{"compound": "FeB-type LaSi(102) slab", "method": "r2SCAN meta-GGA", "surface energy [J/m2]": 1.0}
{"compound": "Cu3Lu2CsSe5(150) slab", "space_group": "Cmcm, No. 63", "method": "r2SCAN meta-GGA", "surface energy [J/m2]": 0.4}
{"compound": "ordered GaSb0.25P0.75(102) slab", "space_group": "I-42m, No. 121", "method": "r²SCAN+rVV10", "surface energy [J/m2]": 0.9}
{"compound": "Co7Mn2Dy3(10-11) slab", "space_group": "R-3m, No. 166", "method": "r2SCAN meta-GGA", "surface energy [J/m2]": 1.8}
{"compound": "Al2CuLi2(0001) slab", "space_group": "R-3m, No. 166", "method": "r2SCAN meta-GGA", "surface energy [J/m2]": 0.7}
{"compound": "Sn2CdBeAs4(001) slab", "space_group": "I-42m, No. 121", "method": "r²SCAN+rVV10", "surface energy [J/m2]": 0.9}
{"compound": "ordered ZnSiSb1.9375As0.0625(001) slab", "space_group": "C2, No. 5", "method": "r2SCAN meta-GGA", "surface energy [J/m2]": 0.7}
{"compound": "Bi2GaO5", "space_group": "Cc", "system": "(001) surface", "method": "r2SCAN meta-GGA", "remark": "may be polar", "surface energy [J/m2]": 0.7}
{"compound": "B19 RhMo(111) slab", "space_group": "Pmma, No. 51", "method": "r2SCAN meta-GGA", "surface energy [J/m2]": 2.8}
{"compound": "ordered Ba3.75Ca0.25OF6(201) slab", "space_group": "Cm, No. 8", "method": "r2SCAN meta-GGA", "surface energy [J/m2]": 0.4}
{"compound": "ZrY2N3(10-12) slab", "space_group": "P-3m1, No. 164", "method": "r2SCAN meta-GGA", "surface energy [J/m2]": 1.3}
{"compound": "Ag2SiTe2Se(100) slab", "space_group": "Cmc21, No. 36", "method": "r²SCAN+rVV10", "surface energy [J/m2]": 0.2}
{"compound": "Ga2Ni3Nb3(114) slab", "space_group": "Cmcm, No. 63", "system": "spin-unpolarized", "method": "r2SCAN meta-GGA", "surface energy [J/m2]": 1.9}
{"compound": "K2GeAs2(110) slab", "space_group": "Ibam, No. 72", "method": "r2SCAN meta-GGA", "surface energy [J/m2]": 0.3}
{"compound": "CuAsTe(100) slab", "space_group": "Pnma, No. 62", "method": "DFT (PBEsol)", "surface energy [J/m2]": 0.4}
{"compound": "CdCu2GeTe3S(10-1) slab", "space_group": "Cm, No. 8", "method": "r²SCAN+rVV10", "remark": "may be polar", "surface energy [J/m2]": 0.5}